1. Ca₂Co₂AlC (Immm, No. 71): PBEsol with the coupling to phonons Sommerfeld coefficient γ 16.95 mJ/(mol K²)